First-principles data

Within rev-vdW-DF2, SiI3/HfSi(210) (Si termination, lattice parameters b < c < a) (remark: an adsorbate has partly split; some starts fell apart, so it may be short-lived) is found to have a net Bader charge on the adsorbate of -0.87 e, a work function change on adsorption (one adsorbate per 1.07 nm²) of 0.31 eV and a highest harmonic wavenumber of the adsorbate of 250 cm-1.